r²SCAN ΔSCF on r²SCAN+rVV10 geometries predicts that an Al atom (bonded to 3 Br, and to 3 O of the surface) of intact adsorbed AlBr3 on hydroxylated α-Al₂O₃(0001) slab carrying 15.3 bridging OH groups per square nanometer of surface (coverage 0.73 per nm²) (remark: not checked against measurements) has an Al 2p3/2 CLS relative to Al coordinated to 3 Br in an isolated AlBr₃ molecule of -3.49 eV, an initial-state contribution to the Al 2p3/2 core-level shift relative to Al bonded to 3 Br in gas-phase AlBr₃ of -2.57 eV and an Al 2p3/2 core-level shift minus its initial-state part, relative to Al bonded to 3 Br in gas-phase AlBr₃ of -0.92 eV.

HSE06 ΔSCF on r²SCAN+rVV10 geometries predicts that an Al atom (in C6H19AlHfN3O2; bonded to 2 O, and to 2 O of the surface) of the adsorbed product of the step Al-O-H* + Hf(NMe2)4 → Al-O-Hf(NMe2)3* + HNMe2 (earlier: AlMe3 monomer binds at O-H and loses Me as CH4, then H2O replaces the grafted group's Me with OH, releasing CH4 (twice)) on α-cristobalite SiO₂(101) surface with 4.9 single silanol groups per nm² (coverage 0.61 per nm²) (remark: not checked against measurements; the product may have lower forms) has an Al 2p3/2 chemical shift referenced to Al bonded to 3 C in trimethylaluminum (TMA) vapor of 0.69 eV.

PBEsol ΔSCF on r²SCAN+rVV10 geometries gives a surface Al atom (bonded to 3 N, and to Cl of the adsorbate; 0.1 Å below the adsorbate-free surface's top heavy atom; one of 2 alike) beside intact adsorbed SiH2Cl2 on clean AlN(101̄0) surface (coverage 1.08 per nm²) (remark: its lab check passed, but had no case like this; at best metastable, as a reacted form is lower) a XPS chemical shift of Al 2p3/2 from the substrate component of 0.69 eV.

PBEsol ΔSCF on r²SCAN+rVV10 geometries predicts that a surface Al atom (bonded to 6 Ru and 3 Al, and to N of the adsorbate; 0.1 Å above the adsorbate-free surface's top heavy atom) beside intact adsorbed NH on clean RuAl(110) surface (coverage 1.00 per nm²) (remark: its lab check passed, but had no case like this) has a XPS chemical shift of Al 2p3/2 from the substrate component of 0.41 eV.

r²SCAN ΔSCF on r²SCAN+rVV10 geometries gives a surface Al atom (bonded to 6 Ni and 2 Al, and to O of the adsorbate; 0.2 Å above the adsorbate-free surface's top heavy atom; one of 2 alike) beside intact adsorbed Ti(OMe)4 on clean NiAl(110) surface (coverage 1.08 per nm²) (remark: its lab check passed, but had no case like this) a XPS chemical shift of Al 2p3/2 from the substrate component of 0.45 eV, an initial-state term of ΔE_B(Al 2p3/2) relative to the substrate line of 0.46 eV and a final-state contribution to the Al 2p3/2 core-level shift relative to the substrate peak of -0.01 eV.

r²SCAN ΔSCF on r²SCAN+rVV10 geometries predicts that an Al atom (bonded to 2 C, and to 3 Ir of the surface) of intact adsorbed AlEt3 on pristine iridium (111) substrate (coverage 0.98 per nm²) (remark: not checked against measurements; partly dissociated, with a bond stretched by over 18%) has a core-level Al 2p3/2 binding-energy shift (relative to Al bonded to 3 C in gaseous AlEt3, after adding the adsorbate-free surface's work function) of -0.51 eV, an initial-state part of the Al 2p3/2 shift (relative to Al bonded to 3 C in gaseous AlEt3, after adding the adsorbate-free surface's work function) of 2.24 eV and a final-state (screening) part of the Al 2p3/2 shift (relative to Al bonded to 3 C in gaseous AlEt3, after adding the adsorbate-free surface's work function) of -2.75 eV.

HSE06 ΔSCF on r²SCAN+rVV10 geometries predicts that an Al atom (bonded to 3 Cl, and to 2 O of the surface) of intact adsorbed AlCl3 on HfO₂(1̄11) (monoclinic, hydroxylated, 2.3 terminal OH nm⁻² + 2.3 bridging OH nm⁻²) (coverage 0.76 per nm²) (remark: not checked against measurements) has an Al 2p3/2 CLS relative to Al coordinated to 3 Cl in an isolated AlCl₃ molecule of -3.06 eV.

RPBE ΔSCF on r²SCAN+rVV10 geometries predicts that an Al atom (bonded to 3 Cl, and to 2 Mo of the surface) of intact adsorbed AlCl3 on pristine molybdenum (110) substrate (coverage 0.89 per nm²) (remark: not checked against measurements; at best metastable, as a reacted form is lower) has a ΔE_B(Al 2p3/2) relative to Al bound to 3 Cl in AlCl₃(g), with the adsorbate-free work function φ added to the Fermi-referenced E_B of -4.28 eV.